Q: What does DFT (r2SCAN) give for the PtAg2 (100) surface in P2/m, no. 10 (20.8 Å film)?
A: The E_surf is 1.09 J/m2.

Task: estimate the r2SCAN+D3(BJ)-ATM result for a neutral C interstitial (C_{i}) in Ti2CSi MAX phase (32-atom cell).
Answer: electronic density of states near the Fermi level (within about 0.4 eV) 0.335 states/eV per atom

Q: What does BLYP give for TaCrMo4C4 in P2/m, no. 10 (remark: doubtful: it includes the strain energy of another functional's geometry)?
A: The ΔEf is -0.13 eV/atom.

Task: estimate the DFT (r2SCAN) result for Ba4In2TeSe7 in P1, no. 1 (remark: doubtful: the cell and its end members may not have kept one structure).
Answer: mixing energy relative to Ba2InTe4 and Ba2InSe4 in the P21/m structure -6.462 meV atom⁻¹

Q: What does MGGAC give for the Hf3RhCo2Al3 (10-10) surface in P-62m, no. 189 (5.9 Å film)?
A: The work function Φ is 3.77 eV.

Q: What does DFT (r2SCAN) give for a neutral Ir vacancy (site 1 of 2) in Ti4MoIr3 in I4/mmm (32-atom cell, from the pure elements)?
A: The E_form is 3.87 eV.

Task: estimate the DFT-PBEsol result for the CaMgCu2P2 (11-20) surface in P-3m1, no. 164 (5.9 Å film).
Answer: ionization potential (IP) 3.96 eV

Q: What does hybrid DFT (HSE06) give for the VW2Cr3 (110) surface in P4/mmm, no. 123 (8.4 Å film)?
A: The work function Φ is 4.94 eV.

Task: estimate the r2SCAN+D3(BJ) result for a neutral vacant S site (Va_{S}) (next to 1 Sb) in HSbS2 in P-1, no. 2 (32-atom cell).
Answer: maximum host-atom displacement 0.425 Å

Task: estimate the r2SCAN+rVV10 result for zinc metagermanate in Pnma, no. 62.
Answer: theoretical maximum bandgap in the neighbourhood of the Fermi energy 2.821 eV and theoretical energy gap between occupied and unoccupied states 2.821 eV

Task: estimate the DFT (r2SCAN) result for Ag5Sn in C2/m, no. 12.
Answer: ΔEf 0.02 eV/atom

Q: What does hybrid DFT (HSE06) give for V substituting for Sc (next to 4 As and 2 S) in Sc4As3S in Cmmm (1 in 16)?
A: The net spin magnetisation per cell is 2.565 Bohr magnetons and the maximum local spin moment is 2.593 Bohr magnetons.

Task: estimate the HISS result for MgNi2Te3 in P6_322, no. 182 (remark: doubtful: the cell and its end members may not have kept one structure).
Answer: mixing energy relative to MgTe and NiTe in the P63/mmc structure 204.7 meV atom⁻¹

Q: What does DFT-PBEsol give for Se substituting for Te in Cs3RbTe2 in P-4m2 (1 in 8)?
A: The theoretical maximum bandgap in the neighbourhood of the Fermi energy is 1.772 eV and the theoretical energy gap between occupied and unoccupied states is 1.772 eV.

Q: What does DFT-PBEsol give for Mg2ZrTiO6 in R3, no. 146?
A: The photon energy at which the absorption coefficient reaches 10 μm⁻¹ is 3.824 eV, the reflectance at 589 nm is 15.32 %, the refractive index at a wavelength of 589 nm is 2.286, the extinction coefficient κ (λ = 589 nm) is 0.000, the refractive index at a wavelength of 193 nm is 2.107 and the extinction coefficient κ (λ = 193 nm) is 1.128.

Task: estimate the HSE12s result for nickel polonide in P6_3/mmc, no. 194.
Answer: electronic density of states near the Fermi level (within about 0.2 eV) 0.429 states/eV per atom and avg. Fermi velocity vF 7.258 10⁵ m/s

Q: What does DFT (r2SCAN) give for In2TaNbO8 in P2, no. 3?
A: The S-wave velocity of the polycrystalline material is 3.174 km/s and the Debye temperature from elastic constants is 460.8 K.

Task: estimate the DFT (r2SCAN) result for the Sc2Cu2Zn (100) surface in P4/mbm, no. 127 (10.5 Å film).
Answer: E_surf 1.52 J/m2

Q: What does DFT (r2SCAN) give for a substitutional Li impurity at the Zr site (Li_{Zr}) in zirconium(IV) silicate in I4_1/amd, no. 141 (1 in 6)?
A: The lattice parameter a is 6.619 Å, the lattice parameter c is 6.027 Å, the mean dopant–neighbour distance over the 8 closest atoms is 2.286 Å and the ΔV_atom/V_atom is 0.376 %.

Q: What does hybrid DFT (HSE06) give for silver orthotellurate in R-3, no. 148?
A: The theoretical smallest valence-to-conduction band gap at the same k-point is 1.876 eV.

Task: estimate the DFT-PBEsol result for Zr6VNiO2 in Amm2, no. 38.
Answer: cell volume per atom 16.0 Å^3/atom

Task: estimate the MACE-MPA-0 (machine-learned potential) result for Cl substituting for Se in CuGa2AsSe2 in I-4m2 (1 in 10).
Answer: energy of substitution 0.00 eV

Task: estimate the hybrid DFT (HSE06) result for Cd4SiSe6 in Cc, no. 9.
Answer: theoretical maximum bandgap in the neighbourhood of the Fermi energy 1.780 eV and theoretical energy gap between occupied and unoccupied states 1.780 eV
Experiment gives Cd4SiSe6 (Cc) a band gap of 1.95 eV (monoclinic).

Task: estimate the r2SCAN+SOC result for LaYGa2 in P4/mmm, no. 123.
Answer: theoretical energy band gap 0.00 eV